the surface reaction Hacac(ads) → acac(ads) + H(ads) on Ru(0001) (Hacac: acetylacetone (enol), acac: acetylacetonate) was studied in harmonic transition-state theory on RPBE//rev-vdW-DF2 (remark: the reactant is unbound in this method, so this means little), where its log10 k_fwd (s⁻¹) at 200 °C equals 7.7, its log10 k_fwd (s⁻¹) at 300 °C equals 8.7 and its log10 k_fwd (s⁻¹) at 400 °C equals 9.4.
Within harmonic transition-state theory on rev-vdW-DF2, the reaction Mo((CH3)3CN)2(N(CH3)2)* → Mo((CH3)3CN)(N(CH3)2)* + (CH3)3CN* on Mo(111) (remark: this method missed its lab check on barriers) is found to have a log10 k_fwd (s⁻¹) at 200 °C of 9.6, a log10 k_fwd (s⁻¹) at 300 °C of 10.2, a log10 k_fwd (s⁻¹) at 400 °C of 10.6 and a log10 of the reverse rate constant in s⁻¹ at 300 °C, per site at unit coverages of 3.8.
HN(CH₃)₂(ads) → N(CH₃)₂(ads) + H(ads) on Si-terminated tetragonal WSi₂(112) was studied in harmonic transition-state theory on RPBE//rev-vdW-DF2, where its log10 k_fwd (s⁻¹) at 200 °C equals 4.1, its log10 k_fwd (s⁻¹) at 300 °C equals 5.7, its log10 k_fwd (s⁻¹) at 400 °C equals 6.8, its log10 of the reverse rate constant in s⁻¹ at 300 °C, per site at unit coverages equals -1.0 and its log10 of the reaction probability per gas-surface collision at 300 °C equals -6.0.
the reaction cyclo[CH(O)CHCH2CH2CHCH]* + O* → cyclo[CH(O)CHCH2CHCHCH]* + OH* on Ir(211) was studied in harmonic transition-state theory on RPBE//rev-vdW-DF2, where its log10 of the forward rate constant in s⁻¹ at 200 °C, per site at unit coverages equals -3.9, its log10 of the forward rate constant in s⁻¹ at 300 °C, per site at unit coverages equals -1.0, its log10 of the forward rate constant in s⁻¹ at 400 °C, per site at unit coverages equals 1.1 and its log10 of the reverse rate constant in s⁻¹ at 300 °C, per site at unit coverages equals -2.4.
Within harmonic transition-state theory on RPBE//rev-vdW-DF2, BH* dissociation into B* and H* on F-covered Rh(111) (13.9 F atoms nm⁻²) (surface cell area 1.01 nm²) (remark: an adsorbed state may be short-lived; only an estimate, as no saddle converged) is found to have a log10 k_fwd (s⁻¹) at 200 °C of -9.9, a log10 k_fwd (s⁻¹) at 300 °C of -5.9 and a log10 k_fwd (s⁻¹) at 400 °C of -3.1.
H transfer from adsorbed CH₃CH₂C to the Mo/Si-terminated tetragonal MoSi₂(110) surface to give CH₃CHC* and H* was studied in harmonic transition-state theory on rev-vdW-DF2 (remark: this method missed its lab check on barriers), where its log10 k_fwd (s⁻¹) at 200 °C equals 7.8, its log10 k_fwd (s⁻¹) at 300 °C equals 8.7, its log10 k_fwd (s⁻¹) at 400 °C equals 9.2 and its log10 of the reverse rate constant in s⁻¹ at 300 °C, per site at unit coverages equals 10.4.
the reaction TiCl4* + H* → TiCl3* + HCl* on Si-terminated C49-TiSi2(021) (axes a < c < b) was studied in harmonic transition-state theory on rev-vdW-DF2 (remark: this method missed its lab check on barriers; the path may rise further; only an estimate, as no saddle converged), where its log10 of the forward rate constant in s⁻¹ at 200 °C, per site at unit coverages equals 6.4, its log10 of the forward rate constant in s⁻¹ at 300 °C, per site at unit coverages equals 7.5 and its log10 of the forward rate constant in s⁻¹ at 400 °C, per site at unit coverages equals 8.2.